crystal	case	functional	remark	result
amorphous-phase GeS2	reaction Ge-S + H2 → Ge-H + H-S of one molecule with one Ge-S bond, at one typical 2.26 Å bond of the attacked GeS4 unit, leaving S shared by 2 Ge with a bond angle of 83°, transition-state values	r²SCAN+rVV10	a learned potential made the glass	Bader charge of the attacked Ge 1.40 e; Bader charge of the leaving S -0.77 e; Bader charge of the molecule's attacking H -0.16 e; Bader charge of the transferred H 0.12 e
amorphous-phase GeSe	reaction Ge-Ge + NH3 → Ge-NH2 + H-Ge of one molecule with one Ge-Ge bond, in the reacted configuration of a chosen 2.47 Å Ge–Ge bond whose attacked Ge is bonded to 2 Se and 2 Ge and whose leaving Ge is bonded to 2 Se and 2 Ge at 91°, 102° and 151° to it	r²SCAN+rVV10	a learned potential made the glass	Bader charge of the attacked Ge 0.97 e; Bader charge of the leaving Ge 0.84 e; Bader charge of the molecule's N -1.36 e; Bader charge of the transferred H -0.23 e
amorphous-phase GeSe2	reaction Ge-Se + H2O → Ge-OH + H-Se of one molecule with one Ge-Se bond, prior to exposure to the molecule, single site chosen for low TS energy: bond length 2.41 Å, attacked Ge bound to 4 Se, leaving Se bound to 2 Ge at 108° to the bond	r²SCAN+rVV10	a learned potential made the glass	Bader charge of the attacked Ge 0.99 e; Bader charge of the leaving Se -0.54 e